DFT results

At the DFT-r2SCAN level, diffusion of interstitial iron in hafnon (HfSiO4) (path: the lowest for long-range travel along one line, charge +3) (remark: the supercell may bias an open shell's anisotropy; not checked against measurements) shows a migration barrier at a hydrostatic volumetric strain of -1.5% of 0.349 eV, a migration barrier at a hydrostatic volumetric strain of +1.5% of 0.311 eV, a diffusion barrier at -2% equibiaxial strain in the (001) plane of 0.432 eV, a diffusion barrier at +2% equibiaxial strain in the (001) plane of 0.232 eV, an activation energy for migration in the most favorable orientation, uniaxially stressed along [100] to -1% strain of 0.409 eV and an activation energy for migration in the most favorable orientation, uniaxially stressed along [100] to +1% strain of 0.361 eV.